Computed values

We ran hybrid DFT (HSE06) on InAl5P2As4 (space group P3m1) and found that its E_form is -0.59 eV/atom.
We ran DFT (r2SCAN) on Nb2Re2STe7 (space group P3m1) (remark: doubtful: it includes the strain energy of another functional's geometry) and found that its E_form is -0.27 eV/atom.